Simulation summary

mBJ gives tetragonal PbZnO2 [P4mm] (+1.2% uniaxial strain along [110]) (remark: doubtful) a harmonic average of the effective mass of holes over crystal directions of 0.943 m_0.

GW (G0W0 from PBE) gives tetragonal Rb2SnBr4Cl2 [I4/mmm] a calculated bandgap energy of 3.5 eV.